HSE06+D3 gives Li4NbS2Cl3 (R3m) a magnetization M of 0.00 μB per atom.
r2SCAN+U+rVV10 gives SrMn2O4 (Ama2) a magnetization M of 0.00 μB per atom.
r2SCAN+rVV10 gives tin vanadium tungsten oxide (Sn2VWO6) (P1, No. 1) a magnetization M of 0.00 μB per atom.
r2SCAN+rVV10 predicts that intermetallic Ba2HgBi2 (Ibam, No. 72) has a magnetization M of 0.00 μB per atom.
r²SCAN gives intermetallic PaRu2In (Fm-3m, No. 225) a magnetization M of 0.00 μB per atom.
r²SCAN predicts that intermetallic ReFeAl4 (F222, No. 22) has a magnetization M of 0.00 μB per atom.
r²SCAN gives manganese iron sulfide (MnFeS2) (P-4m2, No. 115) a magnetization M of 0.25 μB per atom.
HSEsol gives KAuCl3 (I4/mmm) a magnetization M of 0.00 μB per atom.
GGA-PBE predicts that calcium yttrium telluride (CaY2Te4) (R-3m, No. 166) has a magnetization M of 0.00 μB per atom.
HSE gives Cu2S3SeSnZn (P1, No. 1) a magnetization M of 0.00 μB per atom.
r2SCAN+rVV10 gives CuFFeH2O3 (P2_1, No. 4) a magnetization M of 0.00 μB per atom.
r²SCAN predicts that calcium silicofluoride (Fm-3m, No. 225) has a magnetization M of 0.00 μB per atom.
r²SCAN predicts that lithium scandium silicide (LiScSi) (F-43m, No. 216) has a magnetization M of 0.00 μB per atom.
GGA-PBE gives sodium zirconium chloride (Pnnm, No. 58) a magnetization M of 0.00 μB per atom.
GGA-PBE gives palladium(II,IV) fluoride (R-3, No. 148) a magnetization M of 0.00 μB per atom. Experiment gives it a saturation moment per atom of 0.225 μB (LiSbF6 type, 4.2 K, magnetization vs 1/H).
r²SCAN gives SrMn2SbAs (I4mm) a magnetization M of 0.00 μB per atom.
r²SCAN gives CSi3Ta3W2 (P6_3/mcm, No. 193) a magnetization M of 0.00 μB per atom.
PBE+U predicts that strontium iron ruthenium oxide (Sr2FeRuO6) (C2/m, No. 12) has a magnetization M of 0.00 μB per atom.
r²SCAN predicts that gadolinium aluminum fluoride (GdAlF6) (R-3, No. 148) has a magnetization M of 0.88 μB per atom.
r2SCAN+U predicts that Al2VO4 (Imma) has a magnetization M of 0.00 μB per atom.
BEEF-vdW gives thorium nickel silicide (ThNiSi) (I4_1md, No. 109) a magnetization M of 0.00 μB per atom.
r²SCAN predicts that B2O5PdSr (P1, No. 1) has a magnetization M of 0.00 μB per atom.
r2SCANh gives calcium aluminum niobium oxide (Ca2AlNbO6) (I4/m, No. 87) a magnetization M of 0.00 μB per atom.
r²SCAN predicts that cobalt manganese iron selenide (Co3MnFeSe4) (P-42m, No. 111) has a magnetization M of 0.67 μB per atom.